Simulation summary

HSE06 hybrid DFT gives tetragonal HfGe<sub>2</sub>O<sub>6</sub> in P4<sub>2</sub>/mnm a formation energy from the elements of -2.3 eV per atom.
r2SCAN meta-GGA predicts that monoclinic Ca<sub>2</sub>Pt<sub>2</sub>Si in C2/c has a formation energy from the elements of -1.1 eV per atom.
r2SCAN meta-GGA gives rhombohedral Hf<sub>2</sub>Os<sub>3</sub>Al(01-12) surface in R-3m a work function Φ of 4.3 eV.
r2SCAN meta-GGA gives tetragonal Zr<sub>2</sub>TcSi<sub>2</sub>(111) surface in P4/mbm a surface energy γ of 2.2 J m⁻².
DFT (PBEsol) gives orthorhombic Sc<sub>3</sub>Se<sub>2</sub>S in Immm a bulk modulus of 94 GPa.
r²SCAN+rVV10 gives BaCuSn3 in I4mm a volume of 26 Å³ per atom.
r²SCAN+rVV10 gives rhombohedral BiSbTe<sub>3</sub> in R3m a ΔE<sub>vac</sub> across an isolated layer of 0.07 eV.
r2SCAN meta-GGA gives hexagonal Hf<sub>5</sub>Al<sub>3</sub>N(11-22) surface in P6<sub>3</sub>/mcm a work function Φ of 3.8 eV.